Computed values

Task: estimate the optB88-vdW//r2SCAN+rVV10 result for the reaction Ru(dmbd)(CO)3 → Ru(dmbd)(CO)2* + CO* (Ru(dmbd)(CO)3 = tricarbonyl(2,3-dimethylbutadiene)ruthenium) at a full inhibitor layer of trimethoxy(propyl)silane (bound by Si(nPr)(OMe)3 → SiC5H13O2* + CH3O*; 1.7 per nm²) on bare TiN(100) (1.78 nm² cell) (remark: not checked against measurements; an unconfirmed saddle).
Answer: transition-state energy relative to the separated reactants 0.77 eV and change in transition-state energy on inhibition, inhibited minus uninhibited, most favourable site on each surface 1.61 eV

Q: What does rev-vdW-DF2//r2SCAN+rVV10 give for the reaction MoCl5 → MoCl4* + Cl* at a full inhibitor layer of N,N-dimethylaniline (bound by PhNMe2 → C8H10N* + ½ H2; 2.0 per nm²), less one molecule per cell, on clean W(110) (1.48 nm² periodic slab model) (remark: not checked against measurements)?
A: The transition-state energy relative to the separated reactants is -6.10 eV, the Ea from the adsorbed state is 0.16 eV, the change in transition-state energy on inhibition, inhibited minus uninhibited, most favourable site on each surface is 0.04 eV and the ΔE_rxn (separated reactants → adsorbed products) is -6.12 eV.

Q: What does HSE06-D3(BJ)//r2SCAN+rVV10 give for the reaction [C2H3O2]* + Hf(MeCp)2Me(OMe) → Me* + [C2H3O2]Hf(MeCp)2(OMe) (Hf(MeCp)2Me(OMe) = methoxo(methyl)bis(methylcyclopentadienyl)hafnium) at a full inhibitor layer of acetic acid (bound by AcOH + NH2* → C2H3O2* + NH3; 4.3 per nm²), less one molecule per cell, on a-Si3N4 surface bearing 4.3 NH2 groups and 4.3 NH groups per nm² (1.16 nm² periodic slab model) (remark: not checked against measurements; an unconfirmed saddle; its edge-sharing tetrahedra may be unusually reactive; one patch of a glass that a learned potential made; the slab has a lower form)?
A: The transition-state energy relative to the separated reactants is 1.26 eV and the Ea from the adsorbed state is 2.37 eV.

Task: estimate the optB88-vdW//r2SCAN+rVV10 result for the reaction Hf(NMe2)4 → Hf(NMe2)3* + NMe2* (Hf(NMe2)4 = tetrakis(dimethylamido)hafnium) at a full inhibitor layer of iodoethane (bound by EtI → C2H4* + I* + ½ H2; 2.5 per nm²), less one molecule per cell, on clean Ru(0001) (1.57 nm² periodic slab model) (remark: not checked against measurements; the inhibitors move aside, over an unknown barrier).
Answer: transition-state energy relative to the separated reactants -0.42 eV, Ea from the adsorbed state 0.40 eV, change in transition-state energy on inhibition, inhibited minus uninhibited, most favourable site on each surface 2.14 eV and ΔE_rxn (separated reactants → adsorbed products) -0.95 eV

Q: What does ωB97M-V//r2SCAN+rVV10 give for the reaction O-H* + Hf(NEtMe)4 → O-Hf(NEtMe)3* + HNEtMe (Hf(NEtMe)4 = tetrakis(ethylmethylamido)hafnium) at a full inhibitor layer of acetic acid (bound by AcOH + OH* → C2H3O2* + H2O; 6.7 per nm²), less one molecule per cell, on amorphous HfO2 with 6.7 OH per nm² (1.19 nm² cell) (remark: not checked against measurements; a surface atom is drawn up, over an unknown barrier; from a constrained structure, not a true saddle; one patch of a glass that a learned potential made; the true top may be higher)?
A: The transition-state energy relative to the separated reactants is -0.12 eV and the change in transition-state energy on inhibition, inhibited minus uninhibited, most favourable site on each surface is 2.13 eV.

Task: estimate the ωB97M-V//r2SCAN+rVV10 result for the reaction Mo(CO)6 → Mo(CO)5* + CO at a full inhibitor layer of ethanethiol (bound by EtSH + OH* → C2H5S* + H2O; 4.5 per nm²), less one molecule per cell, on amorphous Al2O3 surface with an OH density of 7.2 nm⁻² (1.11 nm² periodic slab model) (remark: not checked against measurements; one patch of a glass that a learned potential made; the slab has a lower form).
Answer: transition-state energy relative to the separated reactants 0.51 eV, Ea from the adsorbed state 1.26 eV, ΔE_rxn (separated reactants → adsorbed products) 0.09 eV and reaction energy between isolated reactants and isolated products 0.10 eV

Task: estimate the r2SCAN+rVV10 result for the reaction O-[C4H12NSi]* + AlMe2(OiPr) → O-AlMe(OiPr)* + [C4H12NSi]Me (AlMe2(OiPr) = isopropoxodimethylaluminium) at a full inhibitor layer of bis(dimethylamino)dimethylsilane (bound by SiMe2(NMe2)2 + H* → SiC4H12N* + C2H7N; 2.1 per nm²), less one molecule per cell, on amorphous SiO2 with 4.1 OH per nm² (1.45 nm² cell) (remark: not checked against measurements; one patch of a glass that a learned potential made; the reference layer relaxed to a lower form; the slab has a lower form).
Answer: transition-state energy relative to the separated reactants 0.67 eV, Ea from the adsorbed state 2.28 eV, ΔE_rxn (separated reactants → adsorbed products) -1.28 eV and reaction energy between isolated reactants and isolated products -0.76 eV